At the r2SCAN meta-GGA level, EuSn(BO3)2 in R-3 shows a formation energy from the elements of -2.59 eV/atom. According to r2SCAN meta-GGA, the (001) surface plane of NaCa₃SiS₃ in Pban, No. 50 has a surface energy per unit area of 0.26 J m⁻². At the r2SCAN+rVV10 level, LiMg2CdAlS5 in C2 shows a density ρ of 2.71 g/cm³, a signed distance to the hull of all other phases (positive above) of 26 meV/atom and an E_coh per atom of 3.96 eV/atom. According to r2SCAN meta-GGA, Ca₃Sn₂O₇ in Cmc2₁, No. 36 has a shear modulus of 71 GPa and a Young's modulus (Y) of 183 GPa. According to r2SCAN+rVV10, the (211) surface plane of RhHg₄ in Im3̄m, No. 229 has a surface energy per unit area of 0.92 J m⁻². According to r2SCAN meta-GGA, Y2CoGe4 in Amm2 has a magnetic moment per atom of 0.00 μB per atom. At the r2SCAN+rVV10 level, CsNb₃O₆ in Cm, No. 8 shows a shear modulus of 31 GPa and a Young's modulus (Y) of 80 GPa. At the r2SCAN meta-GGA level, the (106) surface plane of BeZn₂Si₃As₆ in I4̄2d, No. 122 shows a surface energy per unit area of 0.86 J m⁻². According to r2SCAN meta-GGA, KTlBa₅Nb₈O₂₆ in P2, No. 3 has a volume per atom of 15.7 Å^3/atom. At the RPBE level, La₅Ge₃ in P6₃/mcm, No. 193 (compare: mixture) shows a GGA-RPBE atomic volume of 31.58 Å^3/atom, a RPBE enthalpy of formation ΔH_f at 0 K of -0.697 eV/atom and a RPBE max. site moment of 0.05 Bohr magnetons. At the r2SCAN meta-GGA level, ScP5O14 in Pnma shows a shear modulus of 34 GPa and a Young's modulus (Y) of 87 GPa. According to HSE06 hybrid DFT, Zn₄PS₂Br in I4̄2m, No. 121 has a formation energy from the elements of -0.76 eV/atom. According to r2SCAN+rVV10, Cs₂AuTl₂In₄ in I4/mmm, No. 139 has a bulk modulus B_0 of 21 GPa. According to HSE06, with the vacuum from r2SCAN+rVV10, the (013) surface plane of TlCl₃ (thallium(III) chloride) in Pnnm, No. 58 has a HSE06 ionisation potential (IP) of 8.89 eV and a HSE06 electron affinity of the most stable surface of 6.45 eV. At the r2SCAN meta-GGA level, B2 ScIr in Pm-3m shows a shear modulus of 79 GPa and a Young's modulus (Y) of 206 GPa. According to r2SCAN+rVV10, Mg₂Pt₂W₃MoS₁₆ in Cmm2, No. 35 has a shear modulus of 7 GPa and a Young's modulus (Y) of 18 GPa.